compound  symmetry  functional  result
Y₃CuSnS₇  P6₃, #173  DFT-r2SCAN  mean Bader effective charge QB of Y 2.05 e; mean Bader effective charge QB of Cu 0.38 e; mean Bader effective charge QB of Sn 1.62 e; mean Bader effective charge QB of S -1.16 e
Pu₇PBr₁₂  R3̄, #148  r2SCAN+U  mean Bader effective charge QB of Pu 1.53 e; mean Bader effective charge QB of P -1.92 e; mean Bader effective charge QB of Br -0.73 e
EuVF6  R-3  r2SCAN+U  mean Bader effective charge QB of Eu 2.20 e; mean Bader effective charge QB of V 2.25 e; mean Bader effective charge QB of F -0.74 e
La₂AgAl₃Ge₄  P4̄m2, #115  DFT-r2SCAN  mean Bader effective charge QB of La 1.53 e; mean Bader effective charge QB of Ag -0.37 e; mean Bader effective charge QB of Al 1.32 e; mean Bader effective charge QB of Ge -1.66 e
Y₂Pt₁₂Si₇  P3̄, #147  DFT-r2SCAN  mean Bader effective charge QB of Y 1.85 e; mean Bader effective charge QB of Pt -1.06 e; mean Bader effective charge QB of Si 1.29 e
Sr₂CaAg₃  P3̄m1, #164  DFT-r2SCAN  mean Bader effective charge QB of Sr 1.29 e; mean Bader effective charge QB of Ca 1.33 e; mean Bader effective charge QB of Ag -1.30 e
Ba₆Bi₂PSe  P2₁/c, #14  r2SCAN+rVV10  mean Bader effective charge QB of Ba 1.22 e; mean Bader effective charge QB of Bi -1.94 e; mean Bader effective charge QB of P -1.94 e; mean Bader effective charge QB of Se -1.52 e
SmCoIn₅  P4/mmm, #123  DFT-r2SCAN  mean Bader effective charge QB of Sm 1.27 e; mean Bader effective charge QB of Co -0.49 e; mean Bader effective charge QB of In -0.16 e